DFT results

We ran LAK on CoPd (P-6m2) (on the lattice of CoAg) and found that its net magnetization is 1.11 μ_B/atom. Experimentally, unstrained CoPd (Fm-3m) has a saturation moment per atom of 1.16 μB (extrapolated to 0 K and infinite field, magnetic induction).
When NaCo4Sb12 (Im-3, cubic) is calculated with DFT (PBE), the net magnetization is 0.00 μ_B/atom.
We ran DFT (PBEsol) on beta-quartz-type FePO4 (remark: not the ground state) and found that its net magnetization is 0.83 μ_B/atom.
When LiCa2V3O9 (C2) is calculated with r2SCAN meta-GGA, the net magnetization is 0.13 μ_B/atom.
We ran DFT (PBE) on Fe2CoNi (P4/mmm) and found that its net magnetization is 1.90 μ_B/atom.
When YVZr2 (P3m1, trigonal) (on the lattice of YHfZr2) is calculated with DFT (PBE), the net magnetization is 0.42 μ_B/atom.
When MnCoPtNi (Pmm2, orthorhombic) (+1% biaxial strain in the (100) plane) is calculated with DFT (PBE), the net magnetization is 1.54 μ_B/atom.
When a two-dimensional crystal of Ge2MoCrTe6 (+1% biaxial strain in its plane) is calculated with DFT (PBE), the net magnetization is 0.60 μ_B/atom.
We ran DFT (PBEsol) on FeO (Fm-3m) and found that its net magnetization is 2.00 μ_B/atom.
When NiO (R-3m, rhombohedral) (+3% biaxial strain in the (11-20) plane) is calculated with WC, the net magnetization is 0.00 μ_B/atom.
When Sn2V4C3Ge3 (P3m1, trigonal) is calculated with DFT-LDA, the net magnetization is 0.18 μ_B/atom.
We ran r2SCAN+rVV10 on VMoS2Se2 (P-6m2, hexagonal) and found that its net magnetization is 0.17 μ_B/atom.